First-principles data

DFT-r2SCAN predicts that Pb7Ge3Sn4 (R3m, #160) (1.5 GPa) has a lattice constant a of 4.569 Å, a lattice constant c of 79.96 Å, a density of 7.386 g/cm³, a mean distance to the nearest neighbour of 2.780 Å and a mean distance from the Pb site to its 4 nearest neighbours of 2.856 Å. MACE-MPA-0 (machine-learned potential) gives CdSnO3 (C2/m, #12) a volume of 14 Å³/atom.